crystal, symmetry, system, functional, remark, result
amorphous SiO2 with one OH group to six Si (modelled as Si36O75H6), -, "one CO2 molecule, at one cell's bottleneck, in a ring of 11 Si and 11 O atoms, centred 1.91 Å from the nearest atom of the undisturbed glass, closest contact O to H 2.18 Å", r²SCAN+rVV10, the glass is a bond-switching model, "length of the diffusive jump over the energy barrier 1.4 Å; maximum net displacement of a glass atom in the jump over the barrier 0.5 Å; activation energy for that single hop out of the shallower well (coarser computational settings) 0.10 eV; hopping barrier for that one jump from its deeper minimum, using coarser settings 0.21 eV"
zero-bias MIM junction of FE Hf0.5Zr0.5O2(001) (Pca2_1) with Mo(110) on both sides, -, "8 cation planes thick, ordered alloy, bcc Mo strained to fit the film, abrupt single-domain model, polarization counted from cubic fluorite, with Nb in place of the metal of the electrode's first plane at its top interface, polarized toward the top interface, planes counted from the interface that the polarization points away from", r²SCAN+rVV10, not checked against measurements, out-of-plane polar displacement of cations relative to anions in cation layer 2 0.26 Å; out-of-plane polar displacement of cations relative to anions in cation layer 3 0.27 Å; out-of-plane polar displacement of cations relative to anions in cation layer 4 0.27 Å; out-of-plane polar displacement of cations relative to anions in cation layer 5 0.28 Å; out-of-plane polar displacement of cations relative to anions in cation layer 6 0.28 Å; out-of-plane polar displacement of cations relative to anions in cation layer 7 0.28 Å
monoclinic ZrO2, P21/c, "Pd substituting for Zr, charge -1, spin 1/2, about C1 symmetry, nucleus: O with 1 Pd at 1.97 Å and 2 Zr at 2.06 to 2.09 Å, 1.97 Å from the atom with the most spin", HSE06, -, smallest-magnitude principal value of the ¹⁷O hyperfine tensor -5.98 MHz; intermediate-magnitude principal value of the ¹⁷O hyperfine tensor -6.23 MHz; principal component of A(¹⁷O) with the largest absolute value -17.2 MHz; core correction A1c to the ¹⁷O Fermi-contact hyperfine coupling 2.23 MHz
hydrogen-terminated silicon (110) with one Si-H bond per top-layer atom, -, "etch step (*Si)(*SiH)2SiF + HF(g) + H2O(g) → (*Si)(*SiH)SiF2 + *SiH2 + H2O(g) (HF breaking the Si-Si chain bond, with H2O as the proton's relay), 1.25 nm² cell", HSE06-D3(BJ)//r²SCAN+rVV10, not checked against measurements, "E_coads (both molecules before reaction, negative when bound) -0.77 eV; ΔE (separated reactants → separated products) -0.24 eV; adsorbed product complex energy with respect to the isolated reactants -0.43 eV; desorption energy of the gas-phase product 0.19 eV"
the first transition state in the aqueous cleavage of the Si-O bond of SiF3-OGa(OH)2(H2O) (a cluster model of a silicate of Ga) by water (helped by H3PO4), -, "3 further explicit waters, etchant at 1 mol/L, associative path; at this point: Si-O forms", B3LYP-D4/C-PCM, -, Si–O distance to the leaving group 1.590 Å; magnitude of the imaginary vibrational frequency 140 1/cm; length of the partially formed Si-O bond 2.278 Å; angle between the incoming and leaving groups at the reaction center 88 °
Rh(111) surface step CH3CH(CH3)OH(a) → CH3C(CH3)OH(a) + H(a) (1.9 MeCp/nm² preadsorbed), -, 1.57 nm² cell, harmonic transition-state theory on optB88-vdW//rev-vdW-DF2, "the same calculation in rev-vdW-DF2 missed its lab check on clean surfaces' barriers; may be too fast, as any rise to the separated fragments isn't counted", log10 k_fwd (s⁻¹) at 200 °C 5.1; log10 k_fwd (s⁻¹) at 300 °C 6.4; log10 k_fwd (s⁻¹) at 400 °C 7.4
interfacial diffusion of Mo along the Ti-terminated Rh(111)–TiN(111) coincidence boundary, -, "matched at 16:13 surface cells, rotated by 13.9°, TiN strained by -0.4% and -0.4%", PBEsol, the same calculation in r2SCAN missed its lab check; an idealized interface, ΔE_sub of Mo relative to the most stable Mo state there 0.00 eV
gas-phase ligand exchange via proton transfer Co(CH2CHCH2)(CO)3 + HN(CH3)2 → Co(N(CH3)2)(CO)3 + CH3CHCH2, -, -, ωB97X-D3(BJ), -, "H-C distance (new bond, second product) 1.10 Å; BO_Mayer(H–C) of the new bond in product 2 0.96"